Calculated properties

crystal	space group	case	method	remark	result
TiSi	Pnma	Ni migration by the vacancy mechanism, on Ti's site, paired with a vacancy of Ti, axes b < c < a, rich limits set by the pure elements or spontaneous vacancies, ignoring other compounds	PBEsol on r2SCAN geometries	the same calculation in r2SCAN missed its lab check; diffusion in real samples may be far faster	Q with thermal equilibrium vacancies (Ti-rich limit) 6.31 eV; Q with thermal equilibrium vacancies (Si-rich limit) 4.60 eV
Ru2Al3	#139	beryllium diffusion via vacancies, Ru-site species + V_Ru pair, chemical-potential range cut off by elemental precipitation or spontaneous vacancies, stability against other compounds not imposed	PBEsol on r2SCAN geometries	the same calculation in r2SCAN missed its lab check; diffusion in real samples may be far faster	Q with thermal equilibrium vacancies (Ru-rich limit) 5.15 eV; Q with thermal equilibrium vacancies (Al-rich limit) 3.48 eV
Ta2AlC	#194	tin diffusion via vacancies, occupying the Al lattice site, associated with a missing Al atom	RPBE on r2SCAN geometries	the same calculation in r2SCAN missed its lab check; diffusion in real samples may be far faster	Q with thermal equilibrium vacancies (relative to bulk Al) 3.07 eV
NiSi2	#225	indium diffusion via vacancies, Si-site species + V_Si pair, chemical-potential range cut off by elemental precipitation or spontaneous vacancies, stability against other compounds not imposed	optB86b-vdW on r2SCAN geometries	the same calculation in r2SCAN missed its lab check; an upper bound; diffusion in real samples may be far faster	Q with thermal equilibrium vacancies (Ni-rich limit) 1.10 eV; Q with thermal equilibrium vacancies (Si-rich limit) 1.59 eV
Re	#194	cadmium diffusion via vacancies, occupying the Re lattice site, associated with a missing Re atom	PBEsol on r2SCAN geometries	the same calculation in r2SCAN missed its lab check on differences between solutes	activation energy of diffusion with equilibrium vacancies 4.98 eV; extrinsic diffusion activation energy (fixed vacancy concentration) 1.49 eV
WSi2	I4/mmm	Fe migration by the vacancy mechanism, on W's site, paired with a vacancy of W, rich limits set by the pure elements or spontaneous vacancies, ignoring other compounds	optB86b-vdW on r2SCAN geometries	the same calculation in r2SCAN missed its lab check; may not be converged with the cell's size; an upper bound; diffusion in real samples may be far faster	Q with thermal equilibrium vacancies (W-rich limit) 9.29 eV; Q with thermal equilibrium vacancies (Si-rich limit) 8.37 eV
Mo3Al	#223	ruthenium diffusion via vacancies, Mo-site species + V_Mo pair, chemical-potential range cut off by elemental precipitation or spontaneous vacancies, stability against other compounds not imposed	optB86b-vdW on r2SCAN geometries	the same calculation in r2SCAN missed its lab check; an upper bound; diffusion in real samples may be far faster	Q with thermal equilibrium vacancies (Mo-rich limit) 6.11 eV; Q with thermal equilibrium vacancies (Al-rich limit) 5.81 eV
RuSi	#221	germanium diffusion via vacancies, Ru-site species + V_Ru pair, chemical-potential range cut off by elemental precipitation or spontaneous vacancies, stability against other compounds not imposed	optB86b-vdW on r2SCAN geometries	the same calculation in r2SCAN missed its lab check; may not be converged with the cell's size; an upper bound; diffusion in real samples may be far faster	Q with thermal equilibrium vacancies (Ru-rich limit) 3.90 eV; Q with thermal equilibrium vacancies (Si-rich limit) 3.30 eV
NbN	#187	platinum diffusion via vacancies, Nb-site species + V_Nb pair, chemical-potential range cut off by elemental precipitation or spontaneous vacancies, stability against other compounds not imposed	RPBE on r2SCAN geometries	the same calculation in r2SCAN missed its lab check; diffusion in real samples may be far faster	Q with thermal equilibrium vacancies (Nb-rich limit) 5.11 eV; Q with thermal equilibrium vacancies (N-rich limit) 3.20 eV
Ni3Si	#221	cadmium diffusion via vacancies, Ni-site species + V_Ni pair, chemical-potential range cut off by elemental precipitation or spontaneous vacancies, stability against other compounds not imposed	PBEsol on r2SCAN geometries	the same calculation in r2SCAN missed its lab check; an upper bound; diffusion in real samples may be far faster	Q with thermal equilibrium vacancies (Ni-rich limit) 2.52 eV; Q with thermal equilibrium vacancies (Si-rich limit) 1.81 eV
HfN	#225	indium diffusion via vacancies, Hf-site species + V_Hf pair, chemical-potential range cut off by elemental precipitation or spontaneous vacancies, stability against other compounds not imposed	RPBE on r2SCAN geometries	the same calculation in r2SCAN missed its lab check; diffusion in real samples may be far faster	Q with thermal equilibrium vacancies (Hf-rich limit) 4.86 eV; Q with thermal equilibrium vacancies (N-rich limit) 4.09 eV
TaN	P-6m2	Ca migration by the vacancy mechanism, on Ta's site, paired with a vacancy of Ta, rich limits set by the pure elements or spontaneous vacancies, ignoring other compounds	RPBE on r2SCAN geometries	the same calculation in r2SCAN missed its lab check; a structure wasn't relaxed in its final electronic state; diffusion in real samples may be far faster	Q with thermal equilibrium vacancies (Ta-rich limit) 5.81 eV; Q with thermal equilibrium vacancies (N-rich limit) 3.92 eV
ZrB2	#191	palladium diffusion via vacancies, Zr-site species + V_Zr pair, chemical-potential range cut off by elemental precipitation or spontaneous vacancies, stability against other compounds not imposed	RPBE on r2SCAN geometries	the same calculation in r2SCAN missed its lab check; may not be converged with the cell's size; diffusion in real samples may be far faster	Q with thermal equilibrium vacancies (Zr-rich limit) 9.11 eV; Q with thermal equilibrium vacancies (B-rich limit) 6.12 eV
ZrC	Fm-3m	Nb migration by the vacancy mechanism, on Zr's site, paired with a vacancy of Zr, rich limits set by the pure elements or spontaneous vacancies, ignoring other compounds	RPBE on r2SCAN geometries	the same calculation in r2SCAN missed its lab check; a lower path may be missing; may be too low, as another hop didn't converge; diffusion in real samples may be far faster	Q with thermal equilibrium vacancies (Zr-rich limit) 11.23 eV; Q with thermal equilibrium vacancies (C-rich limit) 10.36 eV
Ti2CN	#141	nickel diffusion via vacancies, ordered compound, not a random alloy, X_Ti–V_Ti pair (X = migrating atom)	RPBE on r2SCAN geometries	the same calculation in r2SCAN missed its lab check; diffusion in real samples may be far faster	Q with thermal equilibrium vacancies (relative to bulk Ti) 8.16 eV
IrO2	#136	manganese diffusion via vacancies, Ir-site species + V_Ir pair, chemical-potential range cut off by elemental precipitation or spontaneous vacancies, stability against other compounds not imposed	optB86b-vdW on r2SCAN geometries	the same calculation in r2SCAN missed its lab check; a saddle isn't fully relaxed; a lower path may be missing; diffusion in real samples may be far faster	Q with thermal equilibrium vacancies (Ir-rich limit) 7.18 eV; Q with thermal equilibrium vacancies (O-rich limit) 4.34 eV
Os	#194	zinc diffusion via vacancies, occupying the Os lattice site, associated with a missing Os atom	RPBE on r2SCAN geometries	the same calculation in r2SCAN missed its lab check on differences between solutes	activation energy of diffusion with equilibrium vacancies 5.52 eV; extrinsic diffusion activation energy (fixed vacancy concentration) 2.45 eV
Rh	#225	potassium diffusion via vacancies, occupying the Rh lattice site, associated with a missing Rh atom	PBEsol on r2SCAN geometries	the same calculation in r2SCAN missed its lab check on differences between solutes	activation energy of diffusion with equilibrium vacancies 3.35 eV; extrinsic diffusion activation energy (fixed vacancy concentration) 1.18 eV
Ti2AlC	#194	zirconium diffusion via vacancies, occupying the Al lattice site, associated with a missing Al atom	optB86b-vdW on r2SCAN geometries	the same calculation in r2SCAN missed its lab check; an upper bound; diffusion in real samples may be far faster	Q with thermal equilibrium vacancies (relative to bulk Al) 3.82 eV
WC	#187	tin diffusion via vacancies, W-site species + V_W pair, chemical-potential range cut off by elemental precipitation or spontaneous vacancies, stability against other compounds not imposed	optB86b-vdW on r2SCAN geometries	the same calculation in r2SCAN missed its lab check; diffusion in real samples may be far faster	Q with thermal equilibrium vacancies (W-rich limit) 9.79 eV; Q with thermal equilibrium vacancies (C-rich limit) 9.30 eV
RuTi	Pm-3m	Cd migration by the vacancy mechanism, on Ru's site, paired with a vacancy of Ru, rich limits set by the pure elements or spontaneous vacancies, ignoring other compounds	DFT (r2SCAN)	this method missed its lab check; an upper bound; diffusion in real samples may be far faster	Q with thermal equilibrium vacancies (Ru-rich limit) 6.92 eV; Q with thermal equilibrium vacancies (Ti-rich limit) 5.22 eV
NiAl	#221	rhenium diffusion via vacancies, Ni-site species + V_Ni pair, chemical-potential range cut off by elemental precipitation or spontaneous vacancies, stability against other compounds not imposed	optB86b-vdW on r2SCAN geometries	the same calculation in r2SCAN missed its lab check; diffusion in real samples may be far faster	Q with thermal equilibrium vacancies (Ni-rich limit) 4.40 eV; Q with thermal equilibrium vacancies (Al-rich limit) 3.34 eV
NbAl3	#139	silicon diffusion via vacancies, Al-site species + V_Al pair, chemical-potential range cut off by elemental precipitation or spontaneous vacancies, stability against other compounds not imposed	DFT (r2SCAN)	this method missed its lab check; diffusion in real samples may be far faster	Q with thermal equilibrium vacancies (Nb-rich limit) 2.71 eV; Q with thermal equilibrium vacancies (Al-rich limit) 3.35 eV
TiN	#225	cadmium diffusion via vacancies, N-site species + V_N pair, chemical-potential range cut off by elemental precipitation or spontaneous vacancies, stability against other compounds not imposed	PBEsol on r2SCAN geometries	the same calculation in r2SCAN missed its lab check; diffusion in real samples may be far faster	Q with thermal equilibrium vacancies (Ti-rich limit) 3.20 eV; Q with thermal equilibrium vacancies (N-rich limit) 5.74 eV
PtAl2	#225	zirconium diffusion via vacancies, Al-site species + V_Al pair, chemical-potential range cut off by elemental precipitation or spontaneous vacancies, stability against other compounds not imposed	optB86b-vdW on r2SCAN geometries	the same calculation in r2SCAN missed its lab check; diffusion in real samples may be far faster	Q with thermal equilibrium vacancies (Pt-rich limit) 1.77 eV; Q with thermal equilibrium vacancies (Al-rich limit) 3.10 eV
Ni2Al3	#164	gold diffusion via vacancies, Al-site species + V_Al pair, chemical-potential range cut off by elemental precipitation or spontaneous vacancies, stability against other compounds not imposed	DFT (r2SCAN)	this method missed its lab check; diffusion in real samples may be far faster	Q with thermal equilibrium vacancies (Ni-rich limit) 2.98 eV; Q with thermal equilibrium vacancies (Al-rich limit) 4.05 eV
MoP	#187	iron diffusion via vacancies, P-site species + V_P pair, chemical-potential range cut off by elemental precipitation or spontaneous vacancies, stability against other compounds not imposed	PBEsol on r2SCAN geometries	the same calculation in r2SCAN missed its lab check; an upper bound; diffusion in real samples may be far faster	Q with thermal equilibrium vacancies (Mo-rich limit) 3.50 eV; Q with thermal equilibrium vacancies (P-rich limit) 5.02 eV
RhSi	#62	copper diffusion via vacancies, Rh sublattice, paired with V_Rh, lattice parameters b < a < c, rich limits at the elemental references or the onset of spontaneous vacancy formation, other compounds not considered	optB86b-vdW on r2SCAN geometries	the same calculation in r2SCAN missed its lab check; an upper bound; diffusion in real samples may be far faster	Q with thermal equilibrium vacancies (Rh-rich limit) 5.19 eV; Q with thermal equilibrium vacancies (Si-rich limit) 3.63 eV
MoSi2	#139	indium diffusion via vacancies, Si-site species + V_Si pair, chemical-potential range cut off by elemental precipitation or spontaneous vacancies, stability against other compounds not imposed	PBEsol on r2SCAN geometries	the same calculation in r2SCAN missed its lab check; may not be converged with the cell's size; diffusion in real samples may be far faster	Q with thermal equilibrium vacancies (Mo-rich limit) 2.30 eV; Q with thermal equilibrium vacancies (Si-rich limit) 3.20 eV
Mo3Si	#223	potassium diffusion via vacancies, Mo-site species + V_Mo pair, chemical-potential range cut off by elemental precipitation or spontaneous vacancies, stability against other compounds not imposed	optB86b-vdW on r2SCAN geometries	the same calculation in r2SCAN missed its lab check; diffusion in real samples may be far faster	Q with thermal equilibrium vacancies (Mo-rich limit) 4.09 eV; Q with thermal equilibrium vacancies (Si-rich limit) 3.68 eV
MoC	P-6m2	Ge migration by the vacancy mechanism, on C's site, paired with a vacancy of C, rich limits set by the pure elements or spontaneous vacancies, ignoring other compounds	DFT (r2SCAN)	this method missed its lab check; diffusion in real samples may be far faster	Q with thermal equilibrium vacancies (Mo-rich limit) 4.33 eV; Q with thermal equilibrium vacancies (C-rich limit) 4.76 eV
Ti2N	#136	vanadium diffusion via vacancies, Ti-site species + V_Ti pair, chemical-potential range cut off by elemental precipitation or spontaneous vacancies, stability against other compounds not imposed	DFT (r2SCAN)	this method missed its lab check; diffusion in real samples may be far faster	Q with thermal equilibrium vacancies (Ti-rich limit) 6.44 eV; Q with thermal equilibrium vacancies (N-rich limit) 4.24 eV